Simulation summary

## Pb5Si3 (P-43m)
optB86b-vdW results
electronic density of states near the Fermi level (within about 0.2 eV): 0.182 states/eV per atom

## ZrCuGe (P63/mmc)
AM05 results
electronic density of states near the Fermi level (within about 0.2 eV): 0.403 states/eV per atom